Task: estimate the r2SCAN result for Sc₂MoO₆ [P4₂/mnm].
Answer: hole eff. mass (directional harmonic avg.) 2.212 m_e

Q: What does OFR2 give for NaBi₂NbO₆ [P2₁/c] (remark: doubtful)?
A: The hole eff. mass (directional harmonic avg.) is 0.814 m_e.

Q: What does PBEsol+D3(BJ) give for BaCuAgO2 [C2/c]?
A: The hole eff. mass (directional harmonic avg.) is 0.699 m_e and the energy of mixing ΔE_mix (reference states: BaAg₂O₂ and BaCu₂O₂, both in space group I41/amd) is -11.35 meV per atom.

Task: estimate the r²SCAN+D3(BJ)-ATM+SOC result for SiSbSe₃ [R3̄].
Answer: hole eff. mass (directional harmonic avg.) 0.564 m_e

Q: What does PBEsol give for MgSbSe₂Br [C2/m] (remark: doubtful)?
A: The hole eff. mass (directional harmonic avg.) is 1.202 m_e.

Task: estimate the PBEsol result for SrTeF₆ [C2/m] (remark: doubtful).
Answer: hole eff. mass (directional harmonic avg.) 1.152 m_e

Q: What does r2SCAN give for CuAlF₆ [R3̄] (remark: doubtful)?
A: The hole eff. mass (directional harmonic avg.) is 5.303 m_e.

Q: What does PBEsol+D3(BJ) give for a 2D slab of cadmium chloride (CdCl₂) [R3̄m] (thickness of 5 layers) (remark: doubtful)?
A: The hole eff. mass (directional harmonic avg.) is 5.100 m_e.

Task: estimate the rev-vdW-DF2 result for InSiS₃ [P3̄1m].
Answer: hole eff. mass (directional harmonic avg.) 1.399 m_e, isotropic shear modulus μ (Hill approximation) 19.34 GPa, Young's modulus (Voigt–Reuss–Hill average) 48.92 GPa, second-order elastic constant C11 116.8 GPa, second-order elastic constant C12 35.69 GPa and second-order elastic constant C13 9.21 GPa

Task: estimate the r2SCAN result for SrSiAs₂O₈ [C2/m] (remark: doubtful).
Answer: hole eff. mass (directional harmonic avg.) 1.997 m_e

Q: What does r²SCAN+D3(BJ) give for a 2D slab of HRhS₂ [Pmn2₁] (thickness of 2 layers)?
A: The hole eff. mass (directional harmonic avg.) is 1.205 m_e.

Task: estimate the PBEsol result for SBN50 (BaSrNb₄O₁₂) [P2/m] (remark: doubtful).
Answer: hole eff. mass (directional harmonic avg.) 1.726 m_e

Q: What does r2SCAN give for GaAl₄P₂As₃ [I4̄m2]?
A: The hole eff. mass (directional harmonic avg.) is 0.279 m_e.

Q: What does rev-vdW-DF2 give for HfZrSn₆S₁₆ [Cm] (remark: doubtful)?
A: The hole eff. mass (directional harmonic avg.) is 1.097 m_e.

Q: What does N12 give for Pb10Mg2Te5Se6S [I4mm] (remark: doubtful: the gap is so narrow that the bands may be inverted)?
A: The hole eff. mass (directional harmonic avg.) is 0.125 m_e.

Task: estimate the BEEF-vdW result for calcium orthogermanate (Ca₂GeO₄) [Fddd].
Answer: hole eff. mass (directional harmonic avg.) 1.724 m_e

Task: estimate the HSE06 result for BeZnTe₂ [Cm].
Answer: hole eff. mass (directional harmonic avg.) 0.275 m_e

Task: estimate the PBEsol result for lithium phosphate (Li₃PO₄) [I4̄2m] (remark: doubtful).
Answer: hole eff. mass (directional harmonic avg.) 6.813 m_e

Q: What does PBEsol give for Li2PbS2Se [Cmc21]?
A: The hole eff. mass (directional harmonic avg.) is 0.665 m_e.

Q: What does LDA+SOC give for a 2D slab of SbTeCl [P3m1] (thickness of 2 layers)?
A: The hole eff. mass (directional harmonic avg.) is 1.097 m_e.

Q: What does MS-PBEl give for SrBeSbH [P3m1]?
A: The hole eff. mass (directional harmonic avg.) is 0.422 m_e.

Q: What does GFN1-xTB (tight binding) give for B₄As₃P [P4̄3m]?
A: The hole eff. mass (directional harmonic avg.) is 0.207 m_e, the isotropic shear modulus μ (Hill approximation) is 129.8 GPa, the Young's modulus (Voigt–Reuss–Hill average) is 305.1 GPa, the highest Gamma-point phonon wavenumber of the calculated cell is 721.9 cm⁻¹, the energy of mixing ΔE_mix (reference states: BP and BAs, both in space group F4̄3m) is 9.455 meV per atom and the ν (Hill average) is 0.175.

Task: estimate the LDA result for TaCl3Br [C2/m] (remark: doubtful: it relaxed to a cell whose proportions differ from the given one's by over 8%).
Answer: hole eff. mass (directional harmonic avg.) 6.872 m_e, isotropic shear modulus μ (Hill approximation) 14.16 GPa, Young's modulus (Voigt–Reuss–Hill average) 37.25 GPa, highest Gamma-point phonon wavenumber of the calculated cell 378.5 cm⁻¹ and ν (Hill average) 0.316

Task: estimate the r2SCAN result for AlGaSb₂O₈ [P2] (remark: doubtful).
Answer: hole eff. mass (directional harmonic avg.) 2.455 m_e

Q: What does PBEsol give for Cs₂InBr₄Cl [I4mm] (remark: doubtful)?
A: The hole eff. mass (directional harmonic avg.) is 1.397 m_e.

Q: What does WC give for Ga₅PAs₄ [I4̄m2]?
A: The hole eff. mass (directional harmonic avg.) is 0.093 m_e.

Task: estimate the PBEsol result for Cd8ZrTi3O16 [P2].
Answer: hole eff. mass (directional harmonic avg.) 1.518 m_e, median optical excitation energy 5.865 eV and energy of mixing ΔE_mix (reference states: Cd₂TiO₄ and Cd₂ZrO₄, both in space group P4322) 3.152 meV per atom

Q: What does rVV10 give for a 2D slab of MnCr₂O₈ [P3̄] (1-layer slab) (remark: doubtful)?
A: The hole eff. mass (directional harmonic avg.) is 5.446 m_e.

Q: What does r2SCAN give for zircon-type hafnium silicate?
A: The hole eff. mass (directional harmonic avg.) is 2.287 m_e.

Q: What does r2SCAN give for Y4N2STeSe [Cm] (remark: doubtful)?
A: The hole eff. mass (directional harmonic avg.) is 0.466 m_e.

Q: What does r2SCAN give for YMn₃Al₄O₁₂ [Im3̄] (remark: not the ground state)?
A: The hole eff. mass (directional harmonic avg.) is 3.219 m_e, the isotropic shear modulus μ (Hill approximation) is 148.1 GPa, the Young's modulus (Voigt–Reuss–Hill average) is 366.3 GPa, the second-order elastic constant C11 is 417.3 GPa, the second-order elastic constant C12 is 139.6 GPa and the second-order elastic constant C44 is 154.6 GPa.

Task: estimate the rVV10 result for a sheet of WMo4S4Se6 [Cm] (1 layer).
Answer: hole eff. mass (directional harmonic avg.) 0.616 m_e